Crystal, Space group, Functional, Theoretical band gap [eV], experimental value
trigonal Zn2P2Se6, "P-31m, trigonal", vdW-DF3-opt2, 0.86, -
Hf2N2Te, P-3m1, DFT (r2SCAN), 0.00, -
orthorhombic AlPS4, "P222, orthorhombic", r²SCAN+D4, 2.91, -
CaCuO2, Amm2, rev-vdW-DF2, 0.14, CaCuO2 (P4/mmm): band gap 1.5 eV
tetragonal In2CuCsS4, "P-4m2, tetragonal", hybrid DFT (HSE06), 1.50, -
hexagonal Ca3IrC3N3, "P63/m, hexagonal", hybrid DFT (HSE06), 1.43, -
monoclinic SrB2S4, "Cc, monoclinic", hybrid DFT (HSE06), 3.51, -
trigonal Al2Tc2Ge, "P-3m1, trigonal", DFT (r2SCAN), 0.00, -